Calculated properties

rock-salt TaC (space group Fm-3m)
functional: DFT (PBEsol)
D(E) averaged from about 0.2 eV below to about 0.2 eV above EF: 0.311 states/eV per atom
average electron speed at the Fermi level: 9.661 10⁵ m/s
arithmetic mean of the Voigt and Reuss shear moduli: 230.9 GPa
polycrystalline Young's modulus (Hill): 566.9 GPa
elastic stiffness constant C11: 780.9 GPa
elastic stiffness constant C12: 129.9 GPa
experimental value: shear modulus 221 GPa, Young's modulus 560 GPa, C11 550 GPa (B1, single crystal, neutron data), C12 150 GPa (B1, single crystal, neutron data)

ordered LiI₀.₁₂₅Cl₀.₈₇₅ (space group Fm3̄m)
functional: DFT (PBEsol)
max. Γ phonon freq. (computed cell): 458.2 cm-1
mixing energy relative to LiCl and LiI in the Fm3̄m structure: 32.99 meV atom⁻¹